zinc-blende SiGe, (P_{Ge} + Sb_{Si}) complex, an ordered alloy, charge 0, atom: Sb with 3 Ge at 2.61 to 2.62 Å and 1 P at 3.24 Å, part of the defect by HSE06 ΔSCF on r²SCAN geometries (remark: such values missed their lab check, which had only other elements; one k-point can split like atoms by about 0.3 eV) → Sb 3d BE shift referenced to the antimony-on-silicon defect with charge +1 -1.04 eV